Calculated properties

α-cristobalite SiO2(101) with 4.9 single silanols per nm², reaction O-SiH2(NHtBu)* + NH3 → O-SiH(NH2)(NHtBu)* + H2 (co-reactant's ligand exchange; following O-H* + SiH2(NHtBu)2 → O-SiH2(NHtBu)* + tBuNH2; the grafted Si is bonded to one O of the surface), 1.63 nm² cell / transition-state theory on r²SCAN+rVV10 (remark: this method missed its lab check on barriers; a higher saddle may lie on the way) / log10 of the rate of crossing the barrier in s⁻¹ (from the gas at 1 Torr, per free site, 100 °C): -10.0 / log10 of the rate of crossing the barrier in s⁻¹ (from the gas at 1 Torr, per free site, 200 °C): -7.7 / log10 of the rate of crossing the barrier in s⁻¹ (from the gas at 1 Torr, per free site, 300 °C): -6.2 / log10 of the rate of crossing the barrier in s⁻¹ (from the gas at 1 Torr, per free site, 400 °C): -5.2 / log10 of the rate constant of crossing the barrier in s⁻¹ (from the adsorbed state, 100 °C): -7.9 / log10 of the rate constant of crossing the barrier in s⁻¹ (from the adsorbed state, 200 °C): -4.0
Ge(111) surface covered with adsorbed hydrogen, reaction GeH3SiH3(g) + H* → SiH3* + GeH4(g) (exchange with a surface group; the two bonds swap partners) at a surface Ge atom, 1.25 nm² cell / transition-state theory on ωB97M-V//r²SCAN+rVV10 (remark: not checked against measurements) / log10 of the rate of crossing the barrier in s⁻¹ (from the gas at 1 Torr, per free site, 300 °C): -17.8 / log10 of the rate of crossing the barrier in s⁻¹ (from the gas at 1 Torr, per free site, 400 °C): -14.7 / log10 of the rate of crossing the barrier in s⁻¹ (from the gas at 1 Torr, per free site, 500 °C): -12.4 / log10 of the rate constant of crossing the barrier in s⁻¹ (from the adsorbed state, 300 °C): -9.4 / log10 of the rate constant of crossing the barrier in s⁻¹ (from the adsorbed state, 400 °C): -6.1 / log10 of the rate constant of crossing the barrier in s⁻¹ (from the adsorbed state, 500 °C): -3.6
NH2/NH-terminated β-Si3N4(10-10) (4.5 NH2/nm², 4.5 NH/nm²), etch step (*N)Si(OH)3 + H2O(g) → *NH + Si(OH)4(g) (H2O breaking the last Si-N back bond; once the site has reacted with 2 H2O; the site also has a dative bond to *NH2), 1.32 nm² cell / transition-state theory on HSE06-D3(BJ)//r²SCAN+rVV10 with a CCSD(T) cluster correction (remark: r2SCAN+rVV10 missed its lab check on barriers; a barrierless path may exist; a higher saddle may lie on the way; a lower path may exist) / log10 of the rate of crossing the barrier in s⁻¹ (from the gas at 1 Torr, per free site, 25 °C): -8.6 / log10 of the rate of crossing the barrier in s⁻¹ (from the gas at 1 Torr, per free site, 250 °C): -4.0 / log10 of the rate of crossing the barrier in s⁻¹ (from the gas at 1 Torr, per free site, 600 °C): -1.5 / log10 of the rate constant of crossing the barrier in s⁻¹ (from the adsorbed state, 25 °C): -8.6 / log10 of the rate constant of crossing the barrier in s⁻¹ (from the adsorbed state, 250 °C): 0.4 / log10 of the rate constant of crossing the barrier in s⁻¹ (from the adsorbed state, 600 °C): 5.1